{"compound": "W(110) on ZrO2(−111) (baddeleyite structure)", "method": "r²SCAN+rVV10", "equilibrium interfacial distance d_0 [Å]": 1.54}
{"compound": "Ta(110) on YAlO3(100) (orthorhombic perovskite structure)", "method": "r²SCAN+rVV10", "equilibrium interfacial distance d_0 [Å]": 1.89}
{"compound": "Mg (0001) coating on ThO2 (111)", "method": "r²SCAN+rVV10", "equilibrium interfacial distance d_0 [Å]": 2.32}
{"compound": "Ru(0001) on ZrO2(001) (baddeleyite structure)", "method": "r²SCAN+rVV10", "equilibrium interfacial distance d_0 [Å]": 1.67}
{"compound": "TiAl (101) coating on CaF2 (110)", "method": "r²SCAN+rVV10", "equilibrium interfacial distance d_0 [Å]": 2.16}
{"compound": "Rh (111) coating on SrMoO4 (001)", "method": "r²SCAN+rVV10", "equilibrium interfacial distance d_0 [Å]": 2.02}
{"compound": "Cr(110) on TiO2(100) (rutile structure)", "method": "r²SCAN+rVV10", "equilibrium interfacial distance d_0 [Å]": 1.35}
{"compound": "Ir (001) coating on LaAlO3 (11−20)", "method": "r²SCAN+rVV10", "equilibrium interfacial distance d_0 [Å]": 1.60}